Computed values

We ran DFT-r2SCAN on Li3O12RbTa4 in Im-3 and found that its electron effective mass m* is 0.53 m₀. We ran DFT-PBEsol on Ga3In2P5 in Cm (ε_[010] = -2.4%, uniaxial) and found that its electron effective mass m* is 0.09 m₀. We ran DFT-HSE06 on MoSe4Sr in I4_1/amd and found that its electron effective mass m* is 0.50 m₀. When Cd6S5Te in R3 (+0.5% uniaxial strain along [1-100]) is calculated with DFT-PBEsol, the electron effective mass m* is 0.10 m₀.